Calculated properties

Crystal & Symmetry & Theory & Mean distance from Ca to its 22 nearest neighbours [Å] \\
\hline
SrCaFe$_{4}$As$_{4}$ & Cmmm & PBE & 3.500 \\